Calculated properties

According to r2SCAN meta-GGA, a Sb_{Ge} center (site 2 of 2) in orthorhombic CdGeAs2 (No. 39) (25% Sb doping) has a cell parameter a of 8.429 Å, a cell parameter along the b axis of 8.837 Å, a unit-cell parameter c of 11.33 Å, an average distance from the dopant site to its 4 nearest neighbors of 2.673 Å and an atomic volume change ΔΩ/Ω0 of 3.313 %.
According to GGA-PBEsol, triclinic Mg4Ge4SN7 (No. 1) (distant pair) has a cell parameter a of 7.767 Å, a cell parameter along the b axis of 7.817 Å, a unit-cell parameter c of 8.614 Å and a minimum distance between the two sulfur atoms of 5.279 Å.
At the GGA-PBE level, Ti2NbTa2C5 (C2/m) shows a cell parameter a of 10.38 Å, a cell parameter along the b axis of 3.134 Å, a unit-cell parameter c of 7.663 Å and a lattice angle β of the conventional cell of 119.6 degrees.
According to GGA-PBEsol, hexagonal AlAg (No. 187) has a cell parameter a of 2.940 Å, a unit-cell parameter c of 4.336 Å, a density ρ of 6.901 g/cm3, a ⟨dNN⟩ of 2.753 Å and a smallest interatomic separation of 2.753 Å.